r2SCAN+rVV10 predicts that MnP-type NiSi (Pnma) (face: (0 1 1), rich: Si) has a surface energy of the most stable (011) termination in the Si-rich limit of 1.92 J/m2 and a work function Φ of the lowest-energy (011) surface termination at the Si-rich limit of 4.74 eV.